We ran r2SCAN+rVV10 on a (001) slab of Ba3AlAs3 [No. 64] (top layer Ba, then 2 Ba) and found that its outward displacement of the outermost Ba atoms relative to the slab centre is 0.02 Å.